Compound & Symmetry & Method & Result \\
\hline
SnNa2TeO6 & P-31c, trigonal & DFT (r2SCAN) & shortest Te–O distance 1.95 Å; shortest Sn–O distance 2.06 Å; shortest Na–O distance 2.29 Å \\
C10H12Br2O2 & P-1, triclinic & r2SCAN+rVV10 & shortest C–H distance 1.08 Å; shortest C–O distance 1.36 Å; NN C–C separation 1.39 Å; shortest C–Br distance 2.01 Å \\
Rh5VZr6 & Immm, orthorhombic & DFT (r2SCAN) & shortest Zr–Rh distance 2.72 Å; shortest Zr–V distance 2.87 Å \\
C15H13NO2 & P-1, triclinic & r2SCAN+rVV10 & shortest C–H distance 1.08 Å; shortest O–N distance 1.23 Å; NN C–C separation 1.35 Å \\
ordered Sr3Sb1.5As0.5 & P2_1/c, monoclinic & r2SCAN+rVV10 & shortest Sr–As distance 3.02 Å; shortest Sr–Sb distance 3.19 Å \\
CaPb2I6 & R-3m & r2SCAN+rVV10 & shortest Ca–I distance 3.14 Å; shortest Pb–I distance 3.23 Å \\
InCu8Y3 & R3m, rhombohedral & DFT (r2SCAN) & NN Cu–Cu separation 2.53 Å; shortest Cu–In distance 2.96 Å; shortest Y–Cu distance 2.96 Å \\
ZnRu2Y2 & Immm, orthorhombic & DFT (r2SCAN) & NN Ru–Ru separation 2.47 Å; shortest Ru–Zn distance 2.63 Å; shortest Y–Ru distance 2.91 Å \\